DFT results

tetragonal TiAl(110)/cubic Cu(100) junction | r²SCAN+rVV10 | work of separation W_sep: 3.18 J m-2 | minimum interfacial distance: 2.41 Å | contact potential: -0.37 eV